Simulation summary

r2SCAN run on Hf6FeTe2 (P-62m, hexagonal) finished: Bader volume averaged over Hf sites = 17.7 Å3, Bader volume averaged over Fe sites = 20.1 Å3, Bader volume averaged over Te sites = 28.6 Å3
r2SCAN run on CuGa2 (Fm-3m, cubic) finished: Bader volume averaged over Cu sites = 14.8 Å3, Bader volume averaged over Ga sites = 16.4 Å3
r2SCAN run on CsAs4F13 (I-4) finished: Bader volume averaged over Cs sites = 35.6 Å3, Bader volume averaged over As sites = 15.1 Å3, Bader volume averaged over F sites = 15.6 Å3
r2SCAN run on PuH2 (plutonium dihydride) (Fm-3m, cubic) finished: Bader volume averaged over Pu sites = 22.4 Å3, Bader volume averaged over H sites = 7.8 Å3